First-principles data

With DFT-r2SCAN, we obtain for KSrBe2(BO3)2F (space group P63/m) a calculated band gap of 5.52 eV.

Calculations on kagome-staircase Mn3V2O8 with LDA+U yield a twist of the spin spiral, by the generalised Bloch theorem of 0 ° per nm.

Calculations on RuIrO5 (ruthenium iridium oxide) (space group Pmn21, orthorhombic) with r2SCAN+rVV10 yield a largest atomic moment of 0.57 μB, a magnetisation of 0.00 T, a size of the spin polarisation at Fermi level of 0.00 % and a lead of parallel spins over the best other order of -27 meV per magnetic atom.

With DFT-r2SCAN, we obtain for Y5Si2 (yttrium silicide) (space group P21/m, monoclinic) a volume of 28.2 Å³/atom.

With r2SCAN+U, we obtain for CrTiF8 (chromium titanium fluoride) (space group P-1, triclinic) a formation energy of -3.09 eV/atom.

Calculations on intermetallic Cs2Hg3Sn2 (space group I213, cubic) with DFT-HSE06 yield a calculated band gap of 0.34 eV.

Calculations on moganite-type AlPO4 (space group P2/c) with DFT-r2SCAN yield a density of 2.62 g/cm³, an energy above competing phases of -78 meV/atom and a cohesive energy of 5.91 eV/atom. Experimentally, AlPO4 (berlinite, P3121) has a density of 2.64 g/cm³.

With r2SCAN+rVV10, we obtain for SrBi5O9 (strontium bismuth oxide) (space group P1, triclinic) (remark: the magnetic order is undecided) a largest atomic moment of 0.33 μB, a magnetisation of 0.00 T and a lead of parallel spins over the best other order of -1 meV per magnetic atom.

Calculations on Zn2Ga3Ge5 (zinc gallium germanide) (space group P-1, triclinic) with DFT-r2SCAN yield a formation energy of 0.05 eV/atom.

Calculations on Sc2MoN4 (scandium molybdenum nitride) (space group P4/nmm, tetragonal) with DFT-r2SCAN yield a density of 4.82 g/cm³, an energy above competing phases of 223 meV/atom, a cohesive energy of 5.91 eV/atom and a states at Fermi level of 0.05 per eV per atom.

With r2SCAN+rVV10, we obtain for NbAsS5 (space group P-1) a calculated least direct gap of 0.64 eV.

Calculations on MnGeS3 (space group P-1, triclinic) with r2SCAN+rVV10 yield a largest atomic moment of 4.33 μB, a magnetisation of 0.00 T and a lead of parallel spins over the best other order of -87 meV per magnetic atom.